Calculated properties

r²SCAN predicts that Mn8C3N (C2/m) has a density of states within about 0.4 eV of the Fermi level of 0.420 states/eV per atom, a spin polarisation near the Fermi level of -16.56 %, a highest zone-centre vibration of the computed cell of 658.0 cm⁻¹, a largest spin moment on one atom of 2.704 μB and an energy of mixing from Mn2N and Mn2C in the Pnnm structure of -8.675 meV/atom.